β-Ga2O3 (C2/m) with V on 4.17% of the Ga sites (1.6×10²¹ cm⁻³), periodic array of neutral dopants, site beside 6 O, at the undoped r2SCAN lattice, site symmetry m, no spin-orbit coupling | HSE06 on r²SCAN geometries (remark: not checked against measurements) | mean energy of the second-lowest majority-spin V d level in the conduction band above the valence band edge 7.17 eV | lower edge of the second-lowest majority-spin V d resonance in the conduction band relative to the valence band maximum 6.81 eV | second-lowest majority-spin V d CB-level top, E − E_VBM 7.56 eV | occupation of the second-lowest resonant V d level in the conduction band, spin-majority channel 0.0 % | percentage of the second-lowest majority-spin V d level in the conduction band residing on the V atom 54 %
adsorbate-free Al(111) surface, ordered monolayer of the carboxylic acid C7H6O2 (R-COOH → RCOO* + ½ H2, R = phenyl), 3.63 molecules per nm², 1 per cell | r²SCAN+rVV10 on rev-vdW-DF2 geometries (remark: not checked against measurements) | Φ_bare 4.17 eV
In-Zn-O in the amorphous phase (In:Zn at. ratio 5:1), In atom (bonded to 5 O; to 6 O without the defect; 2.45 Å from the defect) at an O vacancy (charge 0; the missing O was bonded to 3 In; nearest metals In at 1.8 Å, In at 1.9 Å, In at 2.4 Å, Zn at 3.0 Å and In at 3.8 Å) | HSE06 on r²SCAN geometries (remark: such values missed their lab check, which had only other elements; a learned potential made the glass; the sign means little, as η is near 1) | indium-115 quadrupolar coupling C_Q -258 MHz
In-Ga-O in the amorphous phase (In:Ga at. ratio 1:1), O atom (bonded to 1 In and 3 Ga; 3.27 Å from the defect) at an O vacancy with one H 3.4 Å away (charge -1; as H on metal; the missing O was bonded to 3 In and 1 Ga; the metals nearest to the vacant site are In at 1.5 Å, In at 2.0 Å, Ga at 2.2 Å, In at 3.3 Å and Ga at 3.6 Å) | r2SCAN (remark: such values missed their lab check; a learned potential made the glass; metals trap two of the electrons, and in HSE06 such forms are almost never as stable as charge +1) | NQCC C_Q for ¹⁷O 3.45 MHz | quadrupolar asymmetry parameter ηQ 0.34
amorphous oxide with a metal composition of In:Ga:Zn = 3:1:1, O atom (neighbours Ga at 1.90 Å (which has 4 O), In at 2.09 Å (5 O), In at 2.22 Å (6 O), In at 2.43 Å (6 O); 2.0 Å from the defect) at an O vacancy (charge +2; the missing O was bonded to 2 In and 1 Ga; nearest metals Ga at 1.7 Å, In at 2.1 Å, In at 2.3 Å, In at 3.2 Å and Ga at 3.3 Å), 1 eV broadening, energy scale calibrated to ZnO's measured peak | r²SCAN with a full core hole (remark: not checked against measurements; a learned potential made the glass) | O K-edge absorption cross section at the 1st of 2 peaks 1.27 Mb | O K-edge XAS peak cross-section (peak 2 of 2) 0.81 Mb
HfSiO4 (hafnium silicate) (space group I41/amd, tetragonal), interstitial H paired with a La substitutional on Hf (H_{i}–La_{Hf}), charge +2, spin 1, about C1 symmetry, nucleus: O with 1 Si at 1.64 Å and 1 Hf at 2.07 Å, 6.67 Å from the atom with the most spin | DD-PBE0 on HSE06 geometries (remark: the defect's images may have set the spin's place) | isotropic ¹⁷O HFCC -33.1 MHz | ¹⁷O anisotropic HFCC A_aniso (A∥ = A_iso + 2A_aniso) -43.9 MHz | oxygen-17 quadrupole coupling constant (QCC) -8.70 MHz | Voronoi atomic spin population ρ 0.534 electrons
Cu-doped CdTe (F-43m, 9.0×10²⁰ cm⁻³, 6.25% of Cd sites substituted), periodic array of neutral dopants, at the undoped r2SCAN+rVV10 lattice, no spin-orbit coupling | TASK on r²SCAN geometries (remark: not checked against measurements; the mass is rough, as the band is strongly mixed) | Fermi velocity relative to that of the undoped band, corrected for supercell zone folding 0.91
bare (010) face of beta-Ga2O3, intact adsorbed MoF6, coverage 0.73 per nm² | r²SCAN on r²SCAN+rVV10 geometries (remark: the surface is metastable, as it has a lower form; partly dissociated, with a bond stretched by over 18%; at best metastable, as a reacted form is lower; a bond of the surface opens) | adsorbate-induced vacuum level shift relative to the adsorbate-free surface 0.70 eV
m-ZrO2 (P21/c), clamped to the polar phase's (011) plane at +1% biaxial strain, in its own lowest orientation | HSE06 on r²SCAN+rVV10 geometries (remark: not checked against measurements) | total energy difference with respect to the Pca2_1 ferroelectric film 55.5 meV per formula unit
gaseous Hf(MeCp)2Me(OMe), name: methoxo(methyl)bis(methylcyclopentadienyl)hafnium | G0W0@ωB97X-D3(BJ)//ωB97X-D3(BJ) (remark: not checked against measurements) | binding energy of occupied level 13 counted down from the HOMO, degenerate levels counted once 15.0 eV | binding energy of occupied level 14 counted down from the HOMO, degenerate levels counted once 15.1 eV | binding energy of occupied level 15 counted down from the HOMO, degenerate levels counted once 16.7 eV | binding energy of occupied level 16 counted down from the HOMO, degenerate levels counted once 17.6 eV | binding energy of occupied level 17 counted down from the HOMO, degenerate levels counted once 18.0 eV | binding energy of occupied level 18 counted down from the HOMO, degenerate levels counted once 20.4 eV
O-vacancy defect near the interface of an amorphous ZrO2 film on amorphous SiO2, 4.7 Å into the amorphous ZrO2 from interface 2, at a site bonded to 2 Zr | HSE06 (remark: one site in one model; shallow levels aren't counted; includes a wider rearrangement of the stack; a lower structure may be missing) | stable charge state at the a-ZrO2 VBM 2 e | charge state of lowest formation energy at the conduction band minimum of amorphous ZrO2 0.00 e
hexagonal gallium nitride, Sc substitutional on Ga paired with a S substitutional on N (Sc_{Ga}–S_{N}), charge +1, atom: S with 3 Ga at 2.25 to 2.26 Å and 1 Sc at 2.48 Å, part of the defect | PBEsol ΔSCF on r²SCAN geometries (remark: such values missed their lab check, which had only other elements) | S 2p core-level binding energy shift relative to substitutional S on the N site in charge state +1 -0.24 eV
bond-switch-generated a-SiO2 of normal density, one NO molecule, at one cell's bottleneck, in a ring of 9 Si and 9 O atoms, centred 2.1 Å from the nearest atom of the undisturbed glass, closest contact N to O 2.42 Å | rev-vdW-DF2 on r²SCAN+rVV10 geometries (remark: not checked against measurements; the glass is a bond-switching model; the search can miss sites where the gas takes an electron or reacts) | permeation energy barrier ΔE_perm (top of the easiest pathway through the glass, with the free gas as zero) 0.76 eV | energy barrier for diffusion along the easiest path through the glass (highest point minus lowest-energy site) 1.05 eV
orthorhombic Hf0.5Zr0.5O2(100) slab supported on non-crystalline SiO2, O atom (bonded to 1 H at 1.01 Å, 1 Si at 1.71 Å and 1 Zr at 2.25 Å; bonded to the added H; 0.4 Å into the amorphous SiO2 from the interface) at an O vacancy with added 2 H (charge +4; 0.4 Å into the amorphous SiO2 from the interface) in a stack | r²SCAN ΔSCF on HSE06 geometries (remark: atoms' shifts narrowly missed their lab check; one small model of the interface; the alloy is an ordered stand-in; the passivant doesn't stay bonded at the defect; includes this model's interface dipole) | O 1s binding-energy shift relative to the defect-free orthorhombic Hf0.5Zr0.5O2 mean line 3.61 eV
bare molybdenum (110) substrate, band of the umbrella of CH3 bonded to Al (one mode per cell) at the reacting site after the step AlHMe2 → AlMe2* + H*, 1.1 nm² cell | PBEsol (remark: such values missed their lab check in r2SCAN+rVV10; the product may have lower forms) | band position (harmonic approximation) 1128 cm⁻¹
amorphous HfO2 surface model (OH coverage = 6.7 nm⁻²), band of the Hf-O stretch of OH bonded to two Hf (one mode per cell) at the reacting site after the step O-H* + MoO2Cl2 → O-MoO2Cl* + HCl, 1.2 nm² cell | PBEsol (remark: not checked against measurements; one small patch, and a learned potential made the glass; the product may have lower forms; less sure, as it couples to atoms that were held; rough, from few k-points) | integrated IR absorption intensity per cell, summed over both in-plane polarisations 17 km/mol